| crystal | space group | theory | remark | result |
|---|---|---|---|---|
| SrPdGe3 | I4mm | r²SCAN | - | mass density 6.62 g/cm3; E_compound − E_competing phases -14 meV atom⁻¹; crystal binding energy relative to isolated atoms 4.07 eV atom⁻¹; D(E_F) 0.34 per eV per atom |
| monoclinic AlLiSbN3 | No. 4 | r²SCAN+rVV10 | - | magnetic moment per atom 0.00 μB/atom |
| rhombohedral MnLiBr3 | No. 148 | r²SCAN+U | - | formation enthalpy -1.44 eV atom⁻¹ |
| orthorhombic ScBa2F7 | No. 71 | r²SCAN | without LO-TO splitting | highest Γ-point phonon frequency 455 cm⁻¹ |
| cubic BiAgLi2 | No. 225 | r²SCAN | - | magnetic moment per atom 0.00 μB/atom |
| cubic MgPd6BBi | No. 216 | r²SCAN | - | magnetic moment per atom 0.00 μB/atom |
| AcPd3 | Pm-3m | r²SCAN | - | mass density 11.51 g/cm3; E_compound − E_competing phases 2 meV atom⁻¹; crystal binding energy relative to isolated atoms 4.71 eV atom⁻¹; D(E_F) 0.21 per eV per atom |
| tetragonal Ir2ThGe2 | No. 129 | anisotropic Eliashberg theory in PBEsol, with spin-orbit coupling | - | anisotropic Eliashberg T_c with SOC 1.4 K |